First-principles data

compound & space group & system & method & remark & ¹¹⁵In isotropic hyperfine constant [MHz] & b(¹¹⁵In) (A∥ = a + 2b) [MHz] \\
\hline
zinc-blende InP & F-43m & Na on In's site, charge -1, spin 1/2, about C3v symmetry, nucleus: In with 4 P at 2.55 to 2.57 Å, 2.56 Å from the atom with the most spin, mean of 3 alike & DD-PBE0 on HSE06 geometries & the isotropic part lacks core polarization & -87.9 & -2.68 \\
bixbyite In2O3 & Ia-3 & Mo on In's site next to a vacancy of In, charge +1, spin 1/2, on the In site with 6 O at a mean 2.18 Å and the In site with 6 O at a mean 2.19 Å, about C1 symmetry, nucleus: In with 6 O at 2.07 to 2.30 Å, 2.3 Å from the atom with the most spin & DD-PBE0 on HSE06 geometries & this charge is never the stable one; the isotropic part lacks core polarization & -146 & -1.89 \\